Computed values

Within r2SCAN + Landauer transport, Al at the Σ5 (310)[001] symmetric tilt grain boundary in bcc Mo (substituting for Mo, 1.27 solute atoms per nm²) (remark: this method missed its lab check on pure metals' clean boundaries; may not be converged) is found to have an excess specific resistance relative to the clean boundary of 0.149 fΩ m², an AR of 0.817 fΩ m², a mean electron reflectivity of 50.0 % and a Landauer conductance divided by cross-sectional area of 0.6128 ×10¹⁵ S/m².

Within r2SCAN + Landauer transport, Zn at the Σ5(001) twist GB in fcc Cu (substituting for Cu, 3.13 solute atoms per nm²) (remark: this method missed its lab check on pure metals' clean boundaries; may not be converged) is found to have an excess specific resistance relative to the clean boundary of 0.007 fΩ m², an AR of 0.165 fΩ m², a mean electron reflectivity of 15.4 % and a Landauer conductance divided by cross-sectional area of 0.9361 ×10¹⁵ S/m².

Mo at a (10-12)[1-210] STGB in hcp Ru (substituting for Ru, 1.46 solute atoms per nm²) was studied in PBEsol + Landauer transport (remark: the same calculation in r2SCAN missed its lab check on pure metals' clean boundaries; may not be converged), where its excess specific resistance relative to the clean boundary equals 0.002 fΩ m², its AR equals 0.546 fΩ m², its mean electron reflectivity equals 48.6 % and its Landauer conductance divided by cross-sectional area equals 0.8908 ×10¹⁵ S/m².